First-principles data

[r²SCAN+rVV10] Cs2GeCl6 (cesium hexachlorogermanate) [Fm-3m, No. 225], neutral Cs self-interstitial (Cs_i), 36 atoms per supercell, pure elements as reference (remark: doubtful: it includes the strain energy of another functional's geometry): energy of formation = 0.01 eV